First-principles data

AlSCl [P3m1] (ε_[1-100] = +0.5%, uniaxial) was studied in TASK, where its computed smallest direct gap equals 5.609 eV.